Computed values

Q: What does SevenNet-l3i5+D3(BJ) (machine-learned potential) give for a neutral phosphorus-on-arsenic antisite in Ba₃As₂P (P6̄2m, #189) (36-atom host supercell, chemical potentials taken from the elemental phases)?
A: The formation enthalpy is 0.0 eV.

Q: What does HISS+SOC give for the (100) surface plane of CdSnZn₂Te₄ (I4̄, #82) (d_slab = 16.3 Å)?
A: The calculated band gap E_g is 1.5 eV.

Task: estimate the HSEsol result for a neutral Te vacancy (site 2 of 2) in Hf3Se4Te2 (P3m1) (36-atom cell).
Answer: average DOS within approximately ±0.4 eV of the Fermi level 0.181 states/eV per atom

Q: What does DFT-LDA give for SnNi₂SeS₂ (C2/m, #12) (remark: doubtful: it includes the strain energy of another functional's geometry)?
A: The ΔH_mix relative to SnNi₂Se₃ (P3̄m1) and SnNi₂S₃ (P3̄m1) is 1.580 meV per atom.

Task: estimate the r2SCAN+SOC result for Hf substituting for Nb (site 3 of 4) in Ta2Nb4As3P3 (P1) (1 in 16) (remark: doubtful: it includes the strain energy of another functional's geometry).
Answer: ΔE_sub -0.3 eV

Q: What does HSE06 hybrid DFT give for the (112̄0) surface plane of LaPdGaAl (R3m, #160) (d_slab = 8.5 Å) (remark: doubtful: it includes the strain energy of another functional's geometry)?
A: The surface formation energy is 1.3 J/m2.

Task: estimate the HSE06 hybrid DFT result for a neutral hydrogen interstitial defect in SrTeO₄ (I4₁/a, #88) (cell size N_atoms = 24).
Answer: calculated largest gap near E_F 1.853 eV, calculated gap between the highest occupied and lowest unoccupied levels 1.429 eV, cell spin magnetic moment 1 μB and maximum spin magnetic moment on a single atom 0.245 μB

Q: What does HSE06 hybrid DFT give for the (110) surface plane of Co₂Pt₂Cu (Imm2, #44) (d_slab = 4.3 Å) (remark: doubtful: the run may have ended in a false, metastable or unconverged electronic or spin state)?
A: The work function φ is 5.0 eV.